Calculated properties

According to r2SCAN+rVV10//rev-vdW-DF2, Al(CH3)2Cl on NiAl(110) with mixed Al/Ni termination and a dmap precoverage of 2.4 per nm² (1.64 nm² cell, dmap: 1-dimethylamino-2-propoxide) (remark: the same calculation in rev-vdW-DF2 missed its lab check on clean surfaces; the layer has a lower arrangement that the search missed; the clean surface's cell may differ in width) has a change in adsorption energy from the clean surface (positive if weaker) of 0.49 eV. At the r2SCAN+rVV10//rev-vdW-DF2 level, CHOH adsorbed on Rh(111) precovered with 1.3 acac per nm² (1.57 nm² cell, acac: acetylacetonate) (remark: the same calculation in rev-vdW-DF2 missed its lab check on clean surfaces; the slab's lower magnetic state isn't used; the clean surface's cell may differ in width) shows a change in adsorption energy from the clean surface (positive if weaker) of -0.30 eV. According to optB88-vdW//rev-vdW-DF2, CH3CH2OH adsorbed on Mo(110) already carrying 4.5 N(CH3)2 adsorbates per square nanometre (1.12 nm² cell) (remark: the same calculation in rev-vdW-DF2 missed its lab check on clean surfaces; the layer rearranges into a higher form than its reference, and a lower one may exist; it binds differently on the clean surface) has a change in adsorption energy from the clean surface (positive if weaker) of 0.50 eV. According to r2SCAN+rVV10//rev-vdW-DF2, SiH2I2 adsorbed on Si-terminated TaSi2(10-12) precovered with 15.7 F per nm² (1.53 nm² cell) (remark: the same calculation in rev-vdW-DF2 missed its lab check on clean surfaces; the surface itself rearranges; it may split as it lands; an adsorbed state may be short-lived; the layer has a lower arrangement that the search missed; the search may have missed a lower arrangement of the layer; may include a further rebuilding of the surface; it binds differently on the clean surface) has a change in adsorption energy from the clean surface (positive if weaker) of 0.60 eV. At the r2SCAN+rVV10//rev-vdW-DF2 level, (CH3)2NNH2 adsorbed on Ru(0001) precovered with 0.6 cymene per nm² (1.59 nm² cell, cymene: p-cymene) (remark: the same calculation in rev-vdW-DF2 missed its lab check on clean surfaces; the clean surface's cell may differ in width) shows a change in adsorption energy from the clean surface (positive if weaker) of 0.31 eV. At the RPBE//rev-vdW-DF2 level, HCOOH(ads) on Ir(111) precovered with cyclopentadienyl (Cp) groups at 1.9 per nm² (1.61 nm² cell) (remark: the same calculation in rev-vdW-DF2 missed its lab check on clean surfaces; the layer has a lower arrangement that the search missed; the clean surface's cell may differ in width) shows a change in adsorption energy from the clean surface (positive if weaker) of 0.34 eV. At the optB88-vdW//rev-vdW-DF2 level, Ni(iPr-amd)2 adsorbed on Ni/Si-terminated NiSi(111) precovered with 3.9 Cl per nm² (1.54 nm² cell, iPr-amd: N,N'-diisopropylacetamidinate) (remark: the same calculation in rev-vdW-DF2 missed its lab check on clean surfaces; the surface itself rearranges; the layer rearranges into a higher form than its reference, and a lower one may exist; an adsorbed state may be short-lived; the search may have missed a lower arrangement of the layer; it binds differently on the clean surface) shows a change in adsorption energy from the clean surface (positive if weaker) of 1.17 eV. At the r2SCAN+rVV10//rev-vdW-DF2 level, H2 on the Al/Sc-terminated (111) surface of Al3Sc at an initial N(CH3)2 coverage of 4.3 nm⁻² (1.16 nm² cell) (remark: the same calculation in rev-vdW-DF2 missed its lab check on clean surfaces; it binds differently on the clean surface) shows a change in adsorption energy from the clean surface (positive if weaker) of -0.04 eV. At the r2SCAN+rVV10//rev-vdW-DF2 level, TiBr4 adsorbed on Al-terminated Al3Ti(110) precovered with 17.1 Al per nm² (1.4 nm² cell) (remark: the same calculation in rev-vdW-DF2 missed its lab check on clean surfaces; may include the slab's own magnetism; the program warned about an electronic state; it binds differently on the clean surface) shows a change in adsorption energy from the clean surface (positive if weaker) of 1.80 eV. According to RPBE//rev-vdW-DF2, Co(CO)2 on the Al/Co-terminated (110) surface of CoAl at an initial Al(CH3) coverage of 6.6 nm⁻² (0.91 nm² cell) (remark: the same calculation in rev-vdW-DF2 missed its lab check on clean surfaces; the layer rearranges into a higher form than its reference, and a lower one may exist; an adsorbed state may be short-lived; a ligand is bound by another atom than usual) has a change in adsorption energy from the clean surface (positive if weaker) of 0.97 eV. At the optB88-vdW//rev-vdW-DF2 level, SiH4/Si-terminated NbSi2(10-12) with an I precoverage of 5.2 nm⁻² (1.53 nm² cell) (remark: the same calculation in rev-vdW-DF2 missed its lab check on clean surfaces; the layer rearranges into a higher form than its reference, and a lower one may exist; an adsorbed state may be short-lived) shows a change in adsorption energy from the clean surface (positive if weaker) of 0.40 eV. At the r2SCAN+rVV10//rev-vdW-DF2 level, SiH3SiH2SiH2 adsorbate on RuSi(110) in the CsCl structure, terminated by both Ru and Si, carrying 14.4 preadsorbed Si per nm² (0.97 nm² cell) (remark: the same calculation in rev-vdW-DF2 missed its lab check on clean surfaces; the surface itself rearranges; an adsorbate has partly split) shows a change in adsorption energy from the clean surface (positive if weaker) of 3.08 eV.